compound	symmetry	system	functional	calculated excess of its least direct gap over that gap [eV]	density-of-states mass of the n side's electrons [mₑ]
ZnInGaAsPS	Cm	donors: 5, acceptors: 5, bias: 0.3	HSE06 with spin-orbit coupling	0.00	0.15